First-principles data

Q: What does r²SCAN+rVV10 give for C2P4O4S4F4 (P2/c, #13)?
A: The average QTAIM atomic volume of C is 6.9 Å^3, the average QTAIM atomic volume of P is 5.9 Å^3, the average QTAIM atomic volume of O is 14.8 Å^3, the average QTAIM atomic volume of S is 37.8 Å^3 and the average QTAIM atomic volume of F is 16.0 Å^3.

Q: What does r2SCAN give for NaLaSiO4 (Pnma, #62)?
A: The average QTAIM atomic volume of Na is 9.1 Å^3, the average QTAIM atomic volume of La is 17.7 Å^3, the average QTAIM atomic volume of Si is 2.8 Å^3 and the average QTAIM atomic volume of O is 15.9 Å^3.

Task: estimate the r2SCAN result for intermetallic RhCu5 (Cmmm, #65).
Answer: average QTAIM atomic volume of Rh 15.5 Å^3 and average QTAIM atomic volume of Cu 11.2 Å^3

Q: What does r2SCAN give for Sc4B3C4 (Cmmm, #65)?
A: The average QTAIM atomic volume of Sc is 9.5 Å^3, the average QTAIM atomic volume of B is 7.4 Å^3 and the average QTAIM atomic volume of C is 15.9 Å^3.

Q: What does r2SCAN give for PdAu14Sb (Amm2)?
A: The average QTAIM atomic volume of Pd is 16.1 Å^3, the average QTAIM atomic volume of Au is 17.8 Å^3 and the average QTAIM atomic volume of Sb is 18.0 Å^3.

Task: estimate the r²SCAN+rVV10 result for In15GaBi4 (P4/mmm).
Answer: average QTAIM atomic volume of In 25.8 Å^3, average QTAIM atomic volume of Ga 22.3 Å^3 and average QTAIM atomic volume of Bi 32.1 Å^3

Q: What does r2SCAN give for Ca2Cu5Si3 (Ibam)?
A: The average QTAIM atomic volume of Ca is 13.0 Å^3, the average QTAIM atomic volume of Cu is 15.8 Å^3 and the average QTAIM atomic volume of Si is 18.5 Å^3.

Task: estimate the r²SCAN+rVV10 result for CsRbAgP (Ama2).
Answer: average QTAIM atomic volume of Cs 36.1 Å^3, average QTAIM atomic volume of Rb 29.1 Å^3, average QTAIM atomic volume of Ag 28.5 Å^3 and average QTAIM atomic volume of P 35.4 Å^3

Task: estimate the r2SCAN result for CsTl2Sc3F12 (cesium thallium scandium fluoride) (R-3m, #166).
Answer: average QTAIM atomic volume of Cs 32.8 Å^3, average QTAIM atomic volume of Tl 38.1 Å^3, average QTAIM atomic volume of Sc 8.2 Å^3 and average QTAIM atomic volume of F 16.8 Å^3

Q: What does r2SCAN give for Sc3CuAl3Ge2 (scandium copper aluminum germanide) (P-62m, #189)?
A: The average QTAIM atomic volume of Sc is 11.6 Å^3, the average QTAIM atomic volume of Cu is 24.3 Å^3, the average QTAIM atomic volume of Al is 12.3 Å^3 and the average QTAIM atomic volume of Ge is 29.2 Å^3.

Q: What does r2SCAN give for CsRb2Ca2F7 (cesium rubidium calcium fluoride) (I4/mmm, #139)?
A: The average QTAIM atomic volume of Cs is 32.3 Å^3, the average QTAIM atomic volume of Rb is 27.0 Å^3, the average QTAIM atomic volume of Ca is 11.3 Å^3 and the average QTAIM atomic volume of F is 16.9 Å^3.

Q: What does r²SCAN+U give for Ba3Co2O8 (barium cobalt oxide) (R-3m, #166)?
A: The average QTAIM atomic volume of Ba is 22.7 Å^3, the average QTAIM atomic volume of Co is 7.9 Å^3 and the average QTAIM atomic volume of O is 14.5 Å^3.

Task: estimate the r2SCAN result for intermetallic CrNiRh (Imm2, #44).
Answer: average QTAIM atomic volume of Cr 10.0 Å^3, average QTAIM atomic volume of Ni 11.6 Å^3 and average QTAIM atomic volume of Rh 15.6 Å^3

Task: estimate the r2SCAN result for Pd3In2Sb2 (palladium indium antimonide) (P2_1/c, #14).
Answer: average QTAIM atomic volume of Pd 20.1 Å^3, average QTAIM atomic volume of In 20.6 Å^3 and average QTAIM atomic volume of Sb 26.0 Å^3

Task: estimate the r2SCAN result for Hf5Ru4Au (P4/mmm).
Answer: average QTAIM atomic volume of Hf 13.2 Å^3, average QTAIM atomic volume of Ru 21.1 Å^3 and average QTAIM atomic volume of Au 23.8 Å^3

Task: estimate the r2SCAN result for YRh2B2 (yttrium rhodium boride) (Fddd, #70).
Answer: average QTAIM atomic volume of Y 15.2 Å^3, average QTAIM atomic volume of Rh 18.2 Å^3 and average QTAIM atomic volume of B 9.8 Å^3

Q: What does r2SCAN give for intermetallic Sc4RhAg (F-43m, #216)?
A: The average QTAIM atomic volume of Sc is 14.4 Å^3, the average QTAIM atomic volume of Rh is 32.9 Å^3 and the average QTAIM atomic volume of Ag is 29.9 Å^3.

Task: estimate the r²SCAN+U result for CoPtIrO6 (cobalt platinum iridium oxide) (P-31c, #163).
Answer: average QTAIM atomic volume of Co 9.3 Å^3, average QTAIM atomic volume of Pt 12.1 Å^3, average QTAIM atomic volume of Ir 10.8 Å^3 and average QTAIM atomic volume of O 11.0 Å^3

Q: What does r²SCAN+rVV10 give for anti-Th3P4-type Pr4Bi3?
A: The average QTAIM atomic volume of Pr is 25.1 Å^3 and the average QTAIM atomic volume of Bi is 43.0 Å^3.

Q: What does r2SCAN give for intermetallic Y4IrSn3 (Pmm2, #25)?
A: The average QTAIM atomic volume of Y is 17.4 Å^3, the average QTAIM atomic volume of Ir is 34.2 Å^3 and the average QTAIM atomic volume of Sn is 35.0 Å^3.

Q: What does r2SCAN give for intermetallic FePd6Bi (Fm-3m, #225)?
A: The average QTAIM atomic volume of Fe is 12.0 Å^3, the average QTAIM atomic volume of Pd is 16.2 Å^3 and the average QTAIM atomic volume of Bi is 17.1 Å^3.

Q: What does r2SCAN give for intermetallic MgZr3Ni8 (R3m, #160)?
A: The average QTAIM atomic volume of Mg is 5.5 Å^3, the average QTAIM atomic volume of Zr is 13.9 Å^3 and the average QTAIM atomic volume of Ni is 14.3 Å^3.

Q: What does r²SCAN+rVV10 give for intermetallic K2PdBi2 (Cmcm, #63)?
A: The average QTAIM atomic volume of K is 23.5 Å^3, the average QTAIM atomic volume of Pd is 24.9 Å^3 and the average QTAIM atomic volume of Bi is 47.4 Å^3.

Q: What does r²SCAN+U give for TaV2O6 (tantalum vanadium oxide) (P1, #1)?
A: The average QTAIM atomic volume of Ta is 10.0 Å^3, the average QTAIM atomic volume of V is 7.6 Å^3 and the average QTAIM atomic volume of O is 12.9 Å^3.